Task: estimate the DFT (r2SCAN) result for Hf2Zn3Ga3 (Pmmm).
Answer: unscreened intraband plasma energy 5.51 eV, lowest principal unscreened plasma frequency 5.08 eV, energy of the lowest-lying plasmon 15.86 eV, α_s (opaque sample) 45 %, VLT (10 nm film) 15 % and hyperbolic window width 0.00 eV

Task: estimate the DFT (r2SCAN) result for MgRu3Si2 (P4/mmm).
Answer: unscreened intraband plasma energy 6.25 eV, lowest principal unscreened plasma frequency 4.52 eV, α_s (opaque sample) 42 %, VLT (10 nm film) 39 % and mean ε2 over 800–2500 nm (interband only, no Drude term) 15

Q: What does DFT (r2SCAN) give for ScMg3Cu8 (P3m1)?
A: The unscreened intraband plasma energy is 4.70 eV, the lowest principal unscreened plasma frequency is 3.75 eV, the energy of the lowest-lying plasmon is 11.63 eV, the −ε′/ε″ (633 nm) is 0.80, the α_s (opaque sample) is 25 % and the VLT (10 nm film) is 28 %.

Task: estimate the DFT (r2SCAN) result for La4NiIr2 (C2/m).
Answer: unscreened intraband plasma energy 3.24 eV, lowest principal unscreened plasma frequency 2.97 eV, energy of the lowest-lying plasmon 10.93 eV, −ε′/ε″ (633 nm) 0.02, α_s (opaque sample) 47 % and VLT (10 nm film) 33 %

Q: What does r2SCAN+rVV10 give for Y8Ge3AsTe3 (R-3m)?
A: The unscreened intraband plasma energy is 2.14 eV, the lowest principal unscreened plasma frequency is 1.93 eV, the energy of the lowest-lying plasmon is 15.14 eV, the α_s (opaque sample) is 62 %, the VLT (10 nm film) is 42 % and the hyperbolic window width is 0.00 eV.

Task: estimate the DFT (r2SCAN) result for Sc3Ag4Si4 (Immm).
Answer: unscreened intraband plasma energy 2.87 eV, lowest principal unscreened plasma frequency 1.97 eV, energy of the lowest-lying plasmon 14.46 eV, α_s (opaque sample) 49 %, VLT (10 nm film) 21 % and hyperbolic window width 0.00 eV

Task: estimate the DFT (r2SCAN) result for MoCrSi4 (P4/mmm).
Answer: unscreened intraband plasma energy 1.87 eV, lowest principal unscreened plasma frequency 1.67 eV, α_s (opaque sample) 55 %, VLT (10 nm film) 25 %, hyperbolic window width 0.00 eV and mean ε2 over 800–2500 nm (interband only, no Drude term) 6.3

Task: estimate the DFT (r2SCAN) result for Nb2W3B2 (C2/m).
Answer: unscreened intraband plasma energy 3.77 eV, lowest principal unscreened plasma frequency 3.56 eV, energy of the lowest-lying plasmon 23.71 eV, α_s (opaque sample) 41 %, VLT (10 nm film) 19 % and hyperbolic window width 0.00 eV